Simulation summary

LaY2Ag2Al7 in R-3m was studied in r2SCAN, where its Fermi-level density of states equals 0.39 per eV per atom.
Mg2K2O3 in No. 14 was studied in r2SCAN, where its energy above the convex hull equals 23 meV per atom, its cohesive energy per atom equals 4.13 eV per atom and its mass density equals 2.77 g/cm³.
Within r2SCAN, AuRuV in No. 129 is found to have an elastic modulus c11 of 310 GPa, an elastic modulus c12 of 126 GPa, an elastic modulus c13 of 167 GPa, an elastic modulus c33 of 233 GPa, an elastic modulus c44 of 72.3 GPa and an elastic modulus c66 of 85.7 GPa.
C4O2SCl4 in C2/c was studied in r²SCAN+rVV10, where its C 2p orbital occupancy per atom equals 2.4, its C 2p-band center vs. VBM (occupied states) equals -5.44 eV, its O 2p orbital occupancy per atom equals 4.7, its O 2p-band center vs. VBM (occupied states) equals -4.01 eV, its S 3p orbital occupancy per atom equals 1.6 and its S 3p-band center vs. VBM (occupied states) equals -7.62 eV.
Zn2Pd9Mn in No. 123 was studied in r2SCAN, where its plasma energy equals 4.01 eV, its vF,rms equals 3.08 ×10⁵ m/s, its ρ0 × λ equals 11.4 ×10⁻¹⁶ Ω m², its minimum plasma frequency equals 3.37 eV, its ωp,max equals 4.30 eV and its resistivity × MFP along the best axis equals 10.1 ×10⁻¹⁶ Ω m².
Within r2SCAN, Al3FeZr2 in No. 166 is found to have an elastic modulus c11 of 239 GPa, an elastic modulus c12 of 59.6 GPa, an elastic modulus c13 of 66.4 GPa, an elastic modulus c33 of 239 GPa, an elastic modulus c44 of 82.3 GPa and an elastic modulus c14 of 0.3 GPa.
Within r2SCAN, Pt2ScSr in No. 123 is found to have an intensity reflection coefficient at 450 nm of 40 %, an intensity reflection coefficient at 550 nm of 55 %, an intensity reflection coefficient at 633 nm of 59 % and an intensity reflection coefficient at 650 nm of 60 %.
Within HSE06, CrBF5 in No. 15 is found to have a calculated smallest direct gap of 4.15 eV.